Calculated properties

In the lab, BaBiO3 (orthorhombic) at ambient pressure shows a density of 7.88 g/cm³. At the GGA-PBEsol level, BaBiO3 (Pm-3m) (at 6 GPa) shows a lattice constant a of 4.298 Å, a density of 8.249 g/cm^3 and a change in cell volume of -4.503 %.
At the GGA-PBEsol level, GaHf6InN (#156) shows a V/N of 18.4 Å³ per atom.
According to r2SCAN meta-GGA, SnPb4Se5 (R-3m) (-1.2% uniaxial strain along [1-100]) has a V/N of 28.9 Å³ per atom.
At the GGA-PBEsol level, VTaSe4 (P2/c) shows a spin polarization near the Fermi level of 10.23 % and a largest atomic spin magnetic moment of 0.803 Bohr magnetons.